Calculated properties

Compound; Case; Method; Remark; Result
gas-phase dissociation AlH3(SMe2)⁺ → AlH3⁺ + Me2S; -; ωB97M-V//ωB97X-D3(BJ); not checked against measurements; fragmentation energy at 0 K 2.41 eV
OH-terminated disordered RuO2 layer on Ru(0001) at 3.8 OH/nm², modelling native ruthenium oxide; "reaction O-H* + Ru(tmm)(CO)3 → O-Ru(CO)3(tmm·H)* (Ru(tmm)(CO)3 = tricarbonyl(trimethylenemethane)ruthenium) at a full inhibitor layer of aniline (bound by aniline + OH* → C6H6N* + H2O; 3.8 per nm²), less one molecule per cell,, at a gas pressure of 10 Pa, in a 1.57 nm² simulation cell"; transition-state theory on optB88-vdW//r2SCAN+rVV10; "not checked against measurements; its electronic state is in doubt; one patch of a glass that a learned potential made; with estimated vibrations"; log10 of the forward rate constant from the adsorbed state (s⁻¹) at 250 °C -1.1